GaInO4Zn (space group R3m), S_O, ordered structure, O site coordinated by 1 Ga and 3 Zn, neutral charge state by r2SCAN + T-matrix (remark: not checked against measurements; the real, disordered material conducts heat much less well) → first (lowest) phonon-scattering resonance frequency, from phase shifts, whether sharp or broad 2.5 THz
α-Ge, C_Ge–As_Ge complex, total spin moment of 0 μB in the +1 charge state and 1 μB in the 0 charge state by HISS (remark: a lower electronic state was found; the pair isn't bound at some charges; one vibration describes it poorly; such barriers missed their lab check, and real ones can be far lower) → E_b,p (classical, CC diagram, q = 0 before capture) 0.11 eV
GaSb (space group F-43m), recoiling Ga atom, bonded to 4 Sb, 144-atom cell at 0 K, kicked about 3° off [110], 38° from pointing at a bonded neighbour, on a line that passes 0.2 Å from the Ga atom 4.3 Å ahead, one trajectory after a recoil of 8.29 eV by r2SCAN molecular dynamics → excess potential energy over the defect-free crystal at t = 5.19 fs 0.24 eV, excess potential energy over the defect-free crystal at t = 7.57 fs 0.50 eV, excess potential energy over the defect-free crystal at t = 12.48 fs 1.31 eV, excess potential energy over the defect-free crystal at t = 17.72 fs 2.36 eV, excess potential energy over the defect-free crystal at t = 26.6 fs 3.19 eV, excess potential energy over the defect-free crystal at t = 39.79 fs 2.46 eV
product complex for the gas-phase ligand-exchange reaction WH(O)F3 + AlH3 → WH2(O)F2 + AlH2F, S = 0 by ωB97X-V → r_Al–F (bond formed during the reaction) 1.65 Å, Mayer bond order of the new Al–F bond made by the reaction 1.11
single Ag dopant replacing a host atom 4.5 Å under the Ti(0001) surface by RPBE on rescaled rev-vdW-DF2 geometries (remark: the same calculation in rev-vdW-DF2 missed its lab check on pure metals; magnetic, but relaxed without spin) → Ag_Ti defect formation energy with chemical potentials from solid Ag and solid Ti 0.23 eV
gas-phase protolysis Ir(MeCp)(chd) + HBr → Ir(chd)Br + MeCpH, MeCpH: 1-methylcyclopentadiene, chd: 1,3-cyclohexadiene by ωB97X-D3(BJ) → length of the newly formed Ir–Br bond in the first product 2.37 Å, Ir–Br Mayer bond order in the first product (new bond) 0.96, Hirshfeld charge q(Ir) in the first product 0.13 e, H–C internuclear separation for the new bond in the second-listed product 1.11 Å, MBO(H–C) for the new bond in the second product 0.92
AlClF(ads) on NiAl(100) with Al termination by rev-vdW-DF2 (remark: this method missed its lab check) → E_f (vs. Al(s), HCl(g), HF(g), H2(g)) -3.97 eV
a single Mo adatom on Al(111) with Ru in a quarter of its top layer by transition-state theory on RPBE with r2SCAN+rVV10's prefactor (remark: not checked against measurements; the adatom is only metastable, as it can enter the surface; a lower route may have been missed; a lower site may have been missed; the adatom is metastable, as it's lower once it enters or rearranges the surface; the adatom is partly embedded, or the surface buckles under it; functionals disagree on its spin; the added element's arrangement is assumed; the prefactor is assumed, and may be tenfold off; only a scale, as the barrier is under 3 kT) → single-path rate of place exchange between adatom and surface atom at 25 °C 1.1e+12 s⁻¹, single-path rate of place exchange between adatom and surface atom at 100 °C 1.7e+12 s⁻¹, single-path rate of place exchange between adatom and surface atom at 250 °C 2.6e+12 s⁻¹, single-path rate of place exchange between adatom and surface atom at 400 °C 3.4e+12 s⁻¹
gaseous CoCl2(py), name: dichloro(pyridine)cobalt by G0W0@ωB97X-D3(BJ)//ωB97X-D3(BJ) (remark: not checked against measurements) → ionization energy of occupied level 25, counted from the highest, degenerate levels grouped 15.0 eV, ionization energy of occupied level 26, counted from the highest, degenerate levels grouped 15.1 eV, ionization energy of occupied level 27, counted from the highest, degenerate levels grouped 15.6 eV, ionization energy of occupied level 28, counted from the highest, degenerate levels grouped 15.8 eV, ionization energy of occupied level 29, counted from the highest, degenerate levels grouped 16.0 eV, ionization energy of occupied level 30, counted from the highest, degenerate levels grouped 17.2 eV
β-Si3N4(0001) with surface densities of 6.0 nm⁻² for NH2 and 6.0 nm⁻² for NH, band of the Mo-N stretch of N bonded to two C and Mo (mixed with the skeletal bend at Mo bonded to four N; the higher in wavenumber of 2 such; one mode per cell) at the reacting site after the step N-H* + Mo(NtBu)2(NMe2)2 → N-Mo(NtBu)2(NMe2)* + HNMe2, cell covering 1.5 square nanometres by PBEsol (remark: not checked against measurements; the product may have lower forms) → I_IR per cell (E ⊥ surface) 1.3 km/mol
bare Mo(110), I atom (bonded to Ti, and to 2 Mo of the surface; one of 2 alike) of intact adsorbed TiI4, coverage 0.89 per nm² by r2SCAN ΔSCF on r2SCAN+rVV10 geometries (remark: not checked against measurements; partly dissociated, with a bond stretched by over 18%; at best metastable, as a reacted form is lower) → core-level I 3d5/2 binding-energy shift (relative to I bonded to Ti in gaseous titanium tetraiodide, after adding the adsorbate-free surface's work function) -1.30 eV, initial-state part of the I 3d5/2 shift (relative to I bonded to Ti in gaseous titanium tetraiodide, after adding the adsorbate-free surface's work function) 0.84 eV, final-state (screening) part of the I 3d5/2 shift (relative to I bonded to Ti in gaseous titanium tetraiodide, after adding the adsorbate-free surface's work function) -2.14 eV
monoclinic O2Zr (space group P2_1/c), Pt_Zr, charge +1, spin 1/2, about C1 symmetry, nucleus: O with 3 Zr at 2.03 to 2.18 Å, 3.01 Å from the atom with the most spin by r2SCAN on HSE06 geometries (remark: in a test radical the isotropic part was over 25% off the all-electron value) → ¹⁷O hyperfine coupling (A_xx + A_yy + A_zz)/3 -3.10 MHz, uniaxial hyperfine constant b of the oxygen-17 nucleus (A∥ = a + 2b) -3.17 MHz
near-interface V_O in a Hf0.5Zr0.5O2/SiO2/Si(001) heterostructure, 3.6 Å into the amorphous Hf0.5Zr0.5O2 from interface 2, the first interface of SiO2 with Hf0.5Zr0.5O2, at a site bonded to 1 Hf + 3 Zr by HSE06 (remark: one site in one model; this method missed its lab check) → isotropic 91Zr hyperfine splitting constant of the atom bearing the most spin density, in the +1 charge state -92.0 MHz
w-AlN, H_i–Ti_Al complex, charge +1, spin 1/2, about Cs symmetry, nucleus: H with 1 N at 1.03 Å, part of the defect, 3.16 Å from the atom with the most spin by PBEsol on HSE06 geometries (remark: this charge is never the stable one) → isotropic component of the ¹H hyperfine tensor -7.66 MHz, ¹H anisotropic hyperfine constant b (A∥ = a + 2b) 2.18 MHz, spin-up minus spin-down electron count in the atom's Voronoi cell 0.010 electrons
Ru-for-Co substitution at the coincidence-site-lattice interface of CoSi2(111) (Si-terminated) and TaN(0001) (WC-type, Ta-terminated), 1 solute per 0.86 nm², 7:12 surface unit cell match, twist angle 10.9°, TaN strain -2.2% and -2.2% by r2SCAN (remark: not checked against measurements; an idealized interface, with no sites tried inside the TaN; the conductor would break within itself first) → surface segregation energy from a substitutional site in bulk CoSi2 to the TaN fracture surface (negative if favorable) 0.49 eV
initially adsorbate-free monoclinic WO3(001) after uptake of 2.8 HF per nm², simulation cell with a 1.08 nm² cross-section parallel to the surface by r2SCAN+rVV10 → broken backbonds per supercell 0
an extra Y atom in silicon-rich hydrogenated amorphous silicon nitride (SiN:H) with 13% H, charge +3, mean over cells' lowest sites by r2SCAN (remark: the glass is a bond-switching model) → total magnetic moment 0.0 μ_B
amorphous In-Ga-Zn oxide (In:Ga:Zn = 2:1:3), Zn atom (bonded to 3 O; 3.27 Å from the defect) at interstitial H (charge +1; as a hydroxyl; nearest metals Ga at 2.4 Å, Zn at 2.6 Å, Zn at 2.7 Å, In at 2.7 Å and Ga at 3.0 Å) by r2SCAN (remark: not checked against measurements; a learned potential made the glass; without the cell's charged background, about 0.2 eV higher per unit of positive charge; with the core hole its sign may differ) → Zn 1s binding energy shift in the initial-state approximation, relative to the Zn mean in the pristine film 1.08 eV, initial-state contribution to the Zn 1s binding energy shift, referenced to the same atom with no defect present 0.08 eV
a single Ta adatom on monolayer MoTe2 by HSE06+D3(BJ)//r2SCAN+rVV10 (remark: the same calculation in r2SCAN+rVV10 missed its lab check on metal adatoms; the adatom is metastable, as it's lower once it enters or rearranges the surface; the program warned about an electronic state) → adatom adsorption energy, E_ads = E(slab+atom) − E(slab) − E(atom) -2.532 eV
bromine-modified Y2O3(111) (bixbyite, bare starting surface, 6.2 substitutions/nm², each replacing one O with 2 Br), simulation cell with a 1.94 nm² cross-section parallel to the surface by r2SCAN+rVV10 (remark: a rebuilt layer, which a real surface needn't reach; from a provisional projection) → Br-Y ICOHP (avg.), added Br attached to 3 Y -2.41 eV, ⟨ICOBI⟩(Br–Y), added Br, CN_Y = 3 0.39
amorphous In-Ga-Zn oxide (In:Ga:Zn = 1:4:1), O atom (neighbours Ga at 1.83 Å (which has 5 O), Ga at 1.85 Å (5 O), In at 2.35 Å (7 O)), defect-free, quenched sample 5 by HSE06 ΔSCF on r2SCAN geometries (remark: not checked against measurements; a learned potential made the glass) → ΔE_B(O 1s) with respect to the pristine-film O average -0.78 eV
MgSe2Zn (space group P-4m2), Fe_i, ordered alloy, elemental reference states for all atomic chemical potentials by r2SCAN+rVV10 with HSE06 band edges (remark: a lower state may be missing; not checked against measurements) → formation energy ΔE_f with the Fermi level at the center of the bandgap 2.01 eV, favoured charge state with the Fermi energy at the middle of the band gap 1 e
HCOOH* → HCO* + OH* step on p-cymene-precovered Ru(0001) (0.6 cymene nm⁻²), 1.59 nm² cell, cymene: p-cymene by harmonic transition-state theory on r2SCAN+rVV10//rev-vdW-DF2 (remark: the same calculation in rev-vdW-DF2 missed its lab check on clean surfaces' barriers; any barrier to entering the layer is left out) → log10 of the reactive sticking coefficient at 300 °C, neglecting site blocking by the layer 0.0
yttrium aluminum garnet (Al5O12Y3), Ni_Y by r2SCAN → Q_Bader(Ni), q = -1 1.29 e, Q_Bader(Ni), q = -2 0.73 e
Al at the Ru(0001)/TiN(001) coincidence interface, most open Ru site substituted (one solute per 1.01 nm²), 16:11 commensurate cells, misorientation 4.3°, TiN strains 3.1% and -0.2% by r2SCAN (remark: not checked against measurements; an idealized interface, with no sites tried inside the TiN) → E_seg relative to a substitutional site in bulk Ru (negative if bound) -0.48 eV
otherwise clean GaAs(001)-β2(2×4), reaction AsHC(CH3)3* → AsH* + H* + CH2C(CH3)2(g) (β-hydride elimination; the group's β H atom goes to a surface Ga atom that is two bonds from its site) at a threefold atom at the trench's edge and the dimer atom that it bears (Ga-AsHC(CH3)3 and As-H), 2.55 nm² cell by HSE06-D3(BJ)//r2SCAN+rVV10 (remark: not checked against measurements; the reference surface relaxed to a lower form) → E_rxn to fully separated products 2.17 eV, energy of reaction to the adsorbed products (desorption not included) 1.59 eV, desorption energy of the volatile product 0.58 eV
CdTe (F-43m) with Cu on 6.25% of the Cd sites (9.0×10²⁰ cm⁻³), periodic array of neutral dopants, at the undoped r2SCAN+rVV10 lattice, no spin-orbit coupling by HSE06 on r2SCAN geometries (remark: this method missed its lab check) → absorption-edge blueshift of the pristine host in the rigid-band approximation (RBA) at equivalent hole doping 0.392 eV, hole optical mass from rigid-band filling of the pure host to the same carrier concentration 0.616 m_0, bare plasma energy for the same number of holes in the rigid bands of the undoped host 1.42 eV
Zn substituting for Hf near the a-HfO2/a-InGaZnO4 interface, a-HfO2 side of interface 2, 1.3 Å in, bonded to 6 O, E_F = E_VBM of amorphous InGaZnO4, against elemental hcp Zn and hcp Hf by HISS (remark: one site in one model; includes a wider rearrangement of the stack; a hybrid's energy for a metal is a doubtful reference; not checked against measurements) → E_f (q = +2) 4.97 eV, E_f (q = +1) 7.32 eV, E_f (q = 0) 9.29 eV
antimony-doped anatase TiO2 (I41/amd), 3.12% Ti-site substitution, 9.1×10²⁰ cm⁻³, periodic dopants in charge state q = 0, undoped lattice parameters from r2SCAN, w/o SOC by r2SCAN (remark: not checked against measurements) → number of delocalised electrons contributed per dopant 1
Si2Zr (space group Cmcm), W_Si, most stable of the symmetry-inequivalent sites by r2SCAN → q_Bader(W) -0.24 e, magnetic moment on the W atom 0 μ_B, relaxation volume 6.1 Å3, d_min(W-Si) 2.63 Å, d_min(W-Zr) 2.75 Å
product complex of the gas-phase silylation Mo(CH2CHCH2)Cp(CO)2 + SiHCl3 → Mo(SiCl3)Cp(CO)2 + CH3CHCH2, S = 0 by ωB97X-D3(BJ) → entropy difference ΔS vs. free reactants (298 K, 1 bar) -182.0 J/(mol K), d(C–Si) of the shorter extra bond linking the two reactants 2.56 Å, C-Si Mayer bond index for the shorter of the additional bonds between the reactant fragments 0.17, r(C-Si) for the longer additional inter-reactant bond 2.64 Å, C–Si Mayer bond order (longer extra bond linking the reactants) 0.13, q_Hirshfeld (first reactant fragment) 0.19 e
rupture of the Ti–N linkage of TiF3-NHTi(OH)3, a molecular model of the oxidised titanium nitride surface, by the F⁻ anion in aqueous medium, 3 additional explicit water molecules, 1 M etchant, pathway in which the metal first binds the incoming group by LC-ωPBE-D3(BJ)/SMD//B3LYP-D4 (remark: this method missed its lab check; the metal has fewer neighbors than in many solids, so may react far more easily than its film; the metal may hold too few waters; ωB97M-V's barriers on metals are below measured ones; forms with a further bridge, which can be much lower, were left out) → ΔG‡ at 25 °C (maximum rise in G from the reactants or any prior minimum) 35.7 kJ mol⁻¹, log10(k_Eyring/s⁻¹) per bond at 25 °C with 1 mol/L etchant 6.5